First-principles data

crystal; space group; case; functional; remark; result
SrGeS2; P4/mmm, no. 123; -; GAM; -; effective mass of electrons 0.21 m₀
CuAgSb2O4; Pmn21; -; DFT-PBEsol; doubtful: the gap is so narrow that the bands may be inverted; effective mass of electrons 0.71 m₀
Ni7AgIn4; Imm2, no. 44; -; DFT-PBEsol; -; density of electronic states g(E) within roughly 0.4 eV on either side of the Fermi level 0.709 states/eV per atom
Sc3TaCo4; P4/mmm; -; DFT (r2SCAN); -; heat of formation -0.21 eV/atom
ordered Sc0.5In0.25Al0.25N; P4mm, no. 99; -; DFT-PBEsol; -; atomic volume 11.0 Å3/atom
ilmenite-type ZnSiO3; R-3; +3.6% uniaxial strain along [0001]; DFT-PBEsol; -; theoretical min. direct gap 3.709 eV
BaSiN2O8; C2/m; -; SevenNet-0 (machine-learned potential); without LO-TO splitting; ω_max(Γ) 1120 cm-1
YScAu2Si2; P3m1, no. 156; -; DFT (LDA); -; theoretical bandgap 0.00 eV
AgIn4AlSe8; P-42m; -; hybrid DFT (HSE06); -; effective mass of electrons 0.17 m₀
Nb3Pd4Si4; Immm, no. 71; -; DFT (r2SCAN); -; theoretical bandgap 0.00 eV
Ti3Pd5; P4/mmm, no. 123; -; r2SCAN+SOC; -; density of electronic states g(E) within roughly 0.2 eV on either side of the Fermi level 0.631 states/eV per atom
Mg2HgBN3; I4/mmm; -; PET-OMAD-S (machine-learned potential); -; B_0 119 GPa